Simulation summary

amorphous W90Si10; r²SCAN (remark: a learned potential made the glass; some cells are partly ordered); ρ (Kubo-Greenwood, 300 K): 157 uOhm cm
amorphous W49Zn29Al22; r²SCAN (remark: a learned potential made the glass; some cells are partly ordered); ρ (Kubo-Greenwood, 300 K): 199 uOhm cm
a-W62N38; r²SCAN (remark: a learned potential made the glass); ρ (Kubo-Greenwood, 300 K): 239 uOhm cm
amorphous Mo52Ta26Si22 alloy; r²SCAN (remark: a learned potential made the glass); ρ (Kubo-Greenwood, 300 K): 158 uOhm cm
amorphous Ni62N23Mo15; r²SCAN (remark: a learned potential made the glass); ρ (Kubo-Greenwood, 300 K): 157 uOhm cm
amorphous W76La24; r²SCAN (remark: a learned potential made the glass; the alloy has partly unmixed); ρ (Kubo-Greenwood, 300 K): 155 uOhm cm
amorphous Zr73Al27 alloy; r²SCAN (remark: a learned potential made the glass); ρ (Kubo-Greenwood, 300 K): 174 uOhm cm
amorphous W70C30; r²SCAN (remark: a learned potential made the glass); ρ (Kubo-Greenwood, 300 K): 158 uOhm cm
amorphous Mo60Si40; r²SCAN (remark: a learned potential made the glass); ρ (Kubo-Greenwood, 300 K): 170 uOhm cm
amorphous Zr54Ca46 alloy; r²SCAN (remark: a learned potential made the glass; the alloy has partly unmixed); ρ (Kubo-Greenwood, 300 K): 169 uOhm cm
amorphous Ti47Zr27Ni26 alloy; r²SCAN (remark: a learned potential made the glass); ρ (Kubo-Greenwood, 300 K): 178 uOhm cm
amorphous W76Al24; r²SCAN (remark: a learned potential made the glass; some cells are partly ordered); ρ (Kubo-Greenwood, 300 K): 168 uOhm cm
amorphous Cu50Hf50 alloy; r²SCAN (remark: a learned potential made the glass); ρ (Kubo-Greenwood, 300 K): 184 uOhm cm
amorphous Zr80N20; r²SCAN (remark: a learned potential made the glass); ρ (Kubo-Greenwood, 300 K): 197 uOhm cm
amorphous W64Ta36 alloy; r²SCAN (remark: a learned potential made the glass; some cells are partly ordered); ρ (Kubo-Greenwood, 300 K): 142 uOhm cm
amorphous W45B32Ta23; r²SCAN (remark: a learned potential made the glass); ρ (Kubo-Greenwood, 300 K): 172 uOhm cm
amorphous Zr63Ti24Al13 alloy; r²SCAN (remark: a learned potential made the glass); ρ (Kubo-Greenwood, 300 K): 163 uOhm cm
amorphous Zr78Ni22 alloy; r²SCAN (remark: a learned potential made the glass); ρ (Kubo-Greenwood, 300 K): 156 uOhm cm
amorphous Ta77Si23; r²SCAN (remark: a learned potential made the glass); ρ (Kubo-Greenwood, 300 K): 183 uOhm cm
a-W36Si14N50; r²SCAN (remark: a learned potential made the glass); ρ (Kubo-Greenwood, 300 K): 865 uOhm cm
amorphous Ni61Al25Nb9Ta5; r²SCAN (remark: a learned potential made the glass; some cells are partly ordered); ρ (Kubo-Greenwood, 300 K): 162 uOhm cm
amorphous Ta48Ti31Ni21 alloy; r²SCAN (remark: a learned potential made the glass); ρ (Kubo-Greenwood, 300 K): 156 uOhm cm
amorphous Cu58.6Zr41.4 alloy; r²SCAN (remark: a learned potential made the glass); ρ (Kubo-Greenwood, 300 K): 171 uOhm cm
amorphous W40Ni25B10P25 alloy; r²SCAN (remark: a learned potential made the glass); ρ (Kubo-Greenwood, 300 K): 209 uOhm cm